First-principles data

When Yb3Si5 on top of GaAs(110) is calculated with r²SCAN with HSE06 band edges (remark: this method failed a lab check: a barrier's change between two contacts on one III–V crystal; this method failed a lab check: a barrier's change between two nitrides or other such compounds on Si or Ge), the electron barrier is 0.492 eV and the hole barrier is 0.734 eV.
We ran r²SCAN+rVV10 with HSE06 band edges on P4/mcc NbTe4(110) on C2/c Nb2O5(001) (remark: this method failed a lab check: a barrier's change between two metals on one substrate) and found that its electron barrier is 0.298 eV and its hole barrier is 3.81 eV.
We ran r²SCAN+rVV10 with HSE06 band edges on a film of TiAl(110) [P4/mmm] on As2Te3(100) [C2/m] (remark: this method failed a lab check: a barrier's change between two metals on one substrate) and found that its electron barrier is 0.256 eV and its hole barrier is 0.409 eV.
When Zn on top of GaSb(110) is calculated with r²SCAN with HSE06 band edges (remark: this method failed a lab check: a barrier's change between two contacts on one III–V crystal; this method failed a lab check: a barrier's change between two nitrides or other such compounds on Si or Ge), the electron barrier is 0.464 eV and the hole barrier is 0.0733 eV.
When a film of HfB2(11-20) [P6/mmm] on SrMg2As2(10-11) [P-3m1] is calculated with r²SCAN+rVV10 with HSE06 band edges (remark: this method failed a lab check: a barrier's change between two metals on one substrate), the electron barrier is 0.591 eV and the hole barrier is 1.27 eV.
We ran r²SCAN+rVV10 with HSE06 band edges on a film of TiSi(110) [Pnma] on La2SiO5(10-1) [P2_1/c] (remark: this method failed a lab check: a barrier's change between two metals on one substrate) and found that its electron barrier is 2.21 eV and its hole barrier is 4.03 eV.
When a film of HfC(100) [Fm-3m] on NaBr(100) [Fm-3m] is calculated with r²SCAN+rVV10 with HSE06 band edges (remark: this method failed a lab check: a barrier's change between two metals on one substrate), the electron barrier is 2.18 eV and the hole barrier is 3.15 eV.
When Fm-3m NiSi2(111) on C2/c Nb2O5(111) is calculated with r²SCAN+rVV10 with HSE06 band edges (remark: this method failed a lab check: a barrier's change between two metals on one substrate), the electron barrier is 0.276 eV and the hole barrier is 3.83 eV.
When P6/mmm YSi2(10-10) on F-43m GaAs(110), fit 4 is calculated with r²SCAN+rVV10 with HSE06 band edges (remark: this method failed a lab check: a barrier's change between two metals on one substrate), the electron barrier is 0.399 eV and the hole barrier is 0.906 eV.
We ran r²SCAN+rVV10 with HSE06 band edges on a film of Au(111) [Fm-3m] on GaP(111)B [F-43m] (remark: this method failed a lab check: a barrier's change between two metals on one substrate) and found that its electron barrier is 1.41 eV and its hole barrier is 0.800 eV. Experimentally, Au on GaP has a Schottky barrier for electrons of 1.3 eV (300 K, n-type; average where reported values spread) and a Schottky barrier for holes of 0.72 eV (p-type, internal photoemission).
When P63/mmc Sr(0001) on P41212 SiO2(101) is calculated with r²SCAN+rVV10 with HSE06 band edges (remark: this method failed a lab check: a barrier's change between two metals on one substrate), the electron barrier is 1.78 eV and the hole barrier is 5.77 eV.
When a film of TaRu(101) [P4/mmm] on CdZnTe2(112) [P-4m2] [zincblende (110)] is calculated with r²SCAN+rVV10 with HSE06 band edges (remark: this method failed a lab check: a barrier's change between two metals on one substrate), the electron barrier is 0.00206 eV and the hole barrier is 1.53 eV.
We ran r²SCAN+rVV10 with HSE06 band edges on the Sc(10-10)/1L WSe2 junction (remark: the sheet didn't stay whole; this method failed a lab check: a barrier's change between two contacts, against spectra) and found that its electron barrier is 0.830 eV and its hole barrier is 0.919 eV.
We ran r²SCAN with HSE06 band edges on Sc on top of InAlAs2(001) (remark: this method failed a lab check: a barrier's change between two contacts on one III–V crystal; this method failed a lab check: a barrier's change between two nitrides or other such compounds on Si or Ge) and found that its electron barrier is 0.425 eV and its hole barrier is 0.935 eV.
We ran r²SCAN+rVV10 with HSE06 band edges on a film of MoC(10-10) [P-6m2] on SnF3(100) [Fm-3m] (remark: this method failed a lab check: a barrier's change between two metals on one substrate) and found that its electron barrier is 1.73 eV and its hole barrier is 2.25 eV.
We ran r²SCAN+rVV10 with HSE06 band edges on a film of Zr3Al3C5(0001) [P6_3/mmc] on Zn2V2O7(110) [C2/m] (remark: this method failed a lab check: a barrier's change between two metals on one substrate) and found that its electron barrier is 0.306 eV and its hole barrier is 3.15 eV.
When a film of Rh(100) [Fm-3m] on SrMoO4(001) [I4_1/a] is calculated with r²SCAN+rVV10 with HSE06 band edges (remark: this method failed a lab check: a barrier's change between two metals on one substrate), the electron barrier is 1.27 eV and the hole barrier is 3.91 eV.
When Pm-3m Ni3Ge(100) on Pm-3m CsPbF3(100), fit 2 is calculated with r²SCAN+rVV10 with HSE06 band edges (remark: this method failed a lab check: a barrier's change between two metals on one substrate), the electron barrier is 1.67 eV and the hole barrier is 1.09 eV.
When a film of NiB(010) [Cmcm] on Ca3SnO(110) [Pm-3m] is calculated with r²SCAN+rVV10 with HSE06 band edges (remark: this method failed a lab check: a barrier's change between two metals on one substrate), the electron barrier is 0.715 eV and the hole barrier is -0.475 eV.
When Pa-3 CuS2(110) on P63/mmc BaAgP(11-20) is calculated with r²SCAN+rVV10 with HSE06 band edges (remark: this method failed a lab check: a barrier's change between two metals on one substrate), the electron barrier is 0.874 eV and the hole barrier is -0.139 eV.
When a film of Ag(100) [Fm-3m] on Gd2O3(110) [Ia-3] is calculated with r²SCAN+rVV10 with HSE06 band edges (remark: this method failed a lab check: a barrier's change between two metals on one substrate; 4f levels left out), the electron barrier is 2.37 eV and the hole barrier is 3.02 eV.
We ran r²SCAN+rVV10 with HSE06 band edges on a film of Mg(10-10) [P6_3/mmc] on Cu3PSe4(110) [Pmn2_1] (remark: this method failed a lab check: a barrier's change between two metals on one substrate) and found that its electron barrier is 0.409 eV and its hole barrier is 0.662 eV.
We ran r²SCAN+rVV10 with HSE06 band edges on Pm-3m LuMg(100) on Pmc21 InGaN2(010) [wurtzite (10-10)] (remark: this method failed a lab check: a barrier's change between two metals on one substrate) and found that its electron barrier is -0.401 eV and its hole barrier is 2.00 eV.
We ran r²SCAN with hybrid band edges on an amorphous GeSiO4/GaN stack (remark: a learned potential made the glass; this method failed a lab check: barrier for electrons) and found that its electron barrier is 2.08 eV.